First-principles data

We ran transition-state theory on optB88-vdW//r2SCAN+rVV10 on the reaction [C4H9S]* + TiCl4 → Cl* + [C4H9S]TiCl3* at a full inhibitor layer of butanethiol (bound by BuSH → C4H9S* + ½ H2; 5.6 per nm²) on bare TiN(100) (1.78 nm² cell, gas at 10 Pa) (remark: not checked against measurements; a higher saddle may lie on the way; from a constrained structure, not a true saddle; the reference layer relaxed to a lower form; the top may be a constrained point on the way into the layer; the top of the way in, as none of the reaction's own was located; with estimated vibrations) and found that its lg(k/s⁻¹) for the reaction starting from the adsorbed state, 250 °C is -15.7.
When the reaction Ru(cymene)* + H2 → RuH(cymene)* + H* (with that H on an atom that held the fragment) on amorphous MoO3 with 4.1 OH per nm² (a model of molybdenum's native oxide), carrying the product of Ru(cymene)(chd) → Ru(cymene)* + chd (1.46 nm² slab cell, gas phase at 10 Pa) is calculated with transition-state theory on r2SCAN+rVV10 (remark: not checked against measurements; a lower path may exist; from a constrained structure, not a true saddle; one patch of a glass that a learned potential made; the precursor's own reaction is doubtful; with estimated vibrations), the lg(k_rev/s⁻¹), T = 250 °C is 10.9.
We ran r2SCAN+rVV10 on bis(ethylbenzene)molybdenum adsorbed on a-Al₂O₃ (F coverage: 7.2 nm⁻²) (surface cell area 2.22 nm²) (remark: one patch of a glass that a learned potential made; the slab has a lower form) and found that its adsorption-induced dipole moment per cell, positive if its positive end points away from the surface is 1.17 e Å, its vibrational zero-point term in the adsorption energy is 0.05 eV and its ΔS_ads (harmonic, 250 °C, 1 bar) is -199 J/(mol K).
We ran HSE06-D3(BJ)//r2SCAN+rVV10 on an inhibitor layer of p-toluidine (bound by toluidine + OH* → C7H8N* + H2O) on OH-terminated amorphous HfO₂ (6.7 OH nm⁻²) (surface cell area 1.19 nm²) (remark: r2SCAN+rVV10 missed its lab check on layers' densities and losses; one patch of a glass that a learned potential made) and found that its differential reaction energy per molecule between coverages of 0 and 0.8 nm⁻² is 0.01 eV.
We ran rev-vdW-DF2//r2SCAN+rVV10 on the reaction [C5H7O2]* + MoF6 → F* + [C5H7O2]MoF5* at a full inhibitor layer of acetylacetone (enol) (bound by Hacac → C5H7O2* + ½ H2; 3.3 per nm²) on clean Mo(110) surface (surface cell area 1.54 nm²) (remark: not checked against measurements; the adsorbed precursor is ionized, so this holds only at about one per cell) and found that its transition-state energy relative to the adsorbed state is 2.93 eV.
When the reaction Ru(tmm)(CO)3 → Ru(tmm)(CO)2* + CO* (Ru(tmm)(CO)3 = tricarbonyl(trimethylenemethane)ruthenium) at a full inhibitor layer of butanoic acid (bound by nPrCOOH → C4H7O2* + ½ H2; 6.1 per nm²), less one molecule per cell, on clean Cu(111) surface (surface cell area 1.48 nm²) is calculated with r2SCAN+rVV10 (remark: not checked against measurements; an unconfirmed saddle; the inhibitors move aside, over an unknown barrier), the ETS relative to the separated reactants is 1.29 eV, the transition-state energy relative to the adsorbed state is 1.79 eV and the change in transition-state energy due to the inhibitor (inhibited − uninhibited, most favorable site on each) is 1.92 eV.
When the reaction O-H* + HfCp(NMe2)3 → O-Hf(C5H5)(NMe2)2* + HNMe2 (HfCp(NMe2)3 = (cyclopentadienyl)tris(dimethylamido)hafnium) on hydroxylated α-cristobalite SiO₂(101) (4.9 single silanols/nm²) (1.63 nm² slab cell, gas phase at 10 Pa) is calculated with transition-state theory on rev-vdW-DF2//r2SCAN+rVV10 (remark: this method missed its lab check on sticking probabilities; a lower path may exist), the common logarithm of the net per-site reaction rate in s⁻¹ at 150 °C, competition from other reactions ignored is 4.1, the common logarithm of the net per-site reaction rate in s⁻¹ at 250 °C, competition from other reactions ignored is 4.1, the common logarithm of the net per-site reaction rate in s⁻¹ at 350 °C, competition from other reactions ignored is 3.8 and the common logarithm of the net per-site reaction rate in s⁻¹ at 450 °C, competition from other reactions ignored is 3.2.
We ran transition-state theory on optB88-vdW//r2SCAN+rVV10 on the reaction HfCp(NMe2)3 → C11H22HfN3* + H* (by C-H scission; HfCp(NMe2)3 = (cyclopentadienyl)tris(dimethylamido)hafnium) at a full inhibitor layer of aniline (bound by aniline → C6H6N* + ½ H2; 2.7 per nm²) on clean W(110) surface (1.48 nm² slab cell, gas phase at 10 Pa) (remark: not checked against measurements; with estimated vibrations) and found that its Arrhenius activation energy of the reaction from the adsorbed state at 250 °C is 1.19 eV, its lg(k/s⁻¹) for the reaction starting from the adsorbed state, 250 °C is -3.2 and its log10 of the reactive sticking coefficient at 250 °C is -12.6.
When the reaction MoO2(acac)2 → MoO(acac)2* + O* (MoO2(acac)2 = bis(acetylacetonato)dioxomolybdenum) on bare Ru(0001) (1.57 nm² cell, gas at 10 Pa) is calculated with transition-state theory on r2SCAN+rVV10 (remark: this method missed its lab check on sticking probabilities; a bond of the adsorbed molecule is much longer than in the gas; an unconfirmed saddle; other bonds change too; the product can fall back, so it assumes a further step that takes 1 s; with estimated vibrations), the common logarithm of the net per-site reaction rate in s⁻¹ at 150 °C, competition from other reactions ignored is 1.9, the common logarithm of the net per-site reaction rate in s⁻¹ at 250 °C, competition from other reactions ignored is 1.5, the common logarithm of the net per-site reaction rate in s⁻¹ at 350 °C, competition from other reactions ignored is 1.3 and the common logarithm of the net per-site reaction rate in s⁻¹ at 450 °C, competition from other reactions ignored is 1.2.
When the reaction Ru(PhEt)(Et-chd) → Ru(PhEt)* + Et-chd (Ru(PhEt)(Et-chd) = (1-ethyl-1,4-cyclohexadiene)(ethylbenzene)ruthenium) on native oxide of Co metal (wurtzite CoO(0001) model, 5.7 bridging OH groups per nm²) (1.40 nm² slab cell, gas phase at 10 Pa) is calculated with transition-state theory on optB88-vdW//r2SCAN+rVV10 (remark: not checked against measurements; this method nearly closes the oxide's gap), the Arrhenius-form activation energy for release of the gaseous product from the surface at 250 °C is 0.77 eV and the lg(k_des/s⁻¹) for gaseous product desorption, T = 250 °C is 9.3.
When the initial uptake of (2,4-dimethylpentadienyl)(ethylcyclopentadienyl)ruthenium with no inhibitor on amorphous WO₃ surface (4.1 OH nm⁻²) representing the native oxide on W compared with the amorphous SiO₂ surface (4.1 OH nm⁻²) (10 Pa precursor partial pressure) is calculated with transition-state theory on optB88-vdW//r2SCAN+rVV10 (no better than guessing on published processes) (remark: r2SCAN+rVV10 missed its lab check on sticking probabilities; first steps on ideal surfaces, not a film's selectivity; one patch of a glass that a learned potential made; the slab has a lower form; this approach missed its lab check on selectivity; uptake on SiO2 is rough), the log10 of the uptake rate on oxidised W over that on SiO₂ at 250 °C is 4.3 and the log10 of the uptake rate on oxidised W over that on SiO₂ at 350 °C is 3.4.
We ran optB88-vdW//r2SCAN+rVV10 on the reaction N-H* + Ru(EtCp)2 → N-Ru(EtCp)* + EtCpH (Ru(EtCp)2 = bis(ethylcyclopentadienyl)ruthenium) on amorphous Si₃N₄ functionalized with fluorine at 4.3 atoms/nm² and NH at 4.3 groups/nm² (surface cell area 1.16 nm²) (remark: r2SCAN+rVV10 missed its lab check on barriers; its edge-sharing tetrahedra may be unusually reactive; one patch of a glass that a learned potential made; the slab has a lower form) and found that its ETS relative to the separated reactants is 1.37 eV.
When the reaction Ru(EtCp)(NC4H4) → Ru(NC4H4)* + EtCp* (Ru(EtCp)(NC4H4) = (ethylcyclopentadienyl)(pyrrolyl)ruthenium) on pristine cubic TaN(100), distorted (surface cell area 1.54 nm²) is calculated with optB88-vdW//r2SCAN+rVV10 (remark: r2SCAN+rVV10 missed its lab check on barriers; a higher saddle may lie on the way; a structure isn't fully relaxed; crowded by its periodic images; its electronic state is in doubt; the adsorbed molecule has a nearly broken bond; the ideal slab's distortion is peculiar to this cell), the transition-state energy relative to the adsorbed state is 1.30 eV.
We ran optB88-vdW//r2SCAN+rVV10 on the reaction [C4H7O]* + MoCl5 → Cl* + [C4H7O]MoCl4* at a full inhibitor layer of butanal (bound by butanal → C4H7O* + ½ H2; 6.1 per nm²) on clean Co(0001) surface (surface cell area 1.47 nm²) (remark: not checked against measurements; a structure isn't fully relaxed; the top may be a constrained point on the way into the layer; the true top may be higher) and found that its ETS relative to the separated reactants is 2.59 eV.
We ran transition-state theory on ωB97M-V//r2SCAN+rVV10 on HfCl4 adsorbed on a full inhibitor layer of acetic acid (bound by AcOH + OH* → C2H3O2* + H2O; 4.5 per nm²), less one molecule per cell, on hydroxylated ZrO₂(1̄11) in the monoclinic phase, with 4.5 bridging OH/nm² (1.33 nm² slab cell, gas phase at 10 Pa) (remark: not checked against measurements; with estimated vibrations) and found that its common logarithm of the fraction of sites occupied by the intact molecule at equilibrium at 250 °C, disregarding reactions is 0.0.
We ran rev-vdW-DF2//r2SCAN+rVV10 on the reaction Ru(acac)2* + H2 → RuH(acac)* + Hacac on amorphous Ta2O5 with 4.7 OH per nm², carrying the product of O-H* + Ru(acac)3 → O-Ru(acac)2* + Hacac (1.27 nm² cell) (remark: not checked against measurements; a higher saddle may lie on the way; an unconfirmed saddle; one patch of a glass that a learned potential made; the slab has a lower form) and found that its transition-state energy relative to the adsorbed state is 1.39 eV.
We ran optB88-vdW//r2SCAN+rVV10 on the reaction Ru(tmm)(CO)3 → Ru(tmm)(CO)2* + CO (Ru(tmm)(CO)3 = tricarbonyl(trimethylenemethane)ruthenium) at a full inhibitor layer of (dimethylamino)trimethylsilane (bound by SiMe3(NMe2) + H* → SiC3H9* + C2H7N; 3.3 per nm²) on Si₀.₅Ge₀.₅(100):OH,H with OH on Si and H on Ge in each dimer, alternating sides along the row (surface cell area 1.22 nm²) (remark: not checked against measurements; from a constrained structure, not a true saddle; one random arrangement of the alloy) and found that its ETS relative to the separated reactants is 5.66 eV, its transition-state energy relative to the adsorbed state is 6.29 eV and its change in transition-state energy due to the inhibitor (inhibited − uninhibited, most favorable site on each) is 4.79 eV.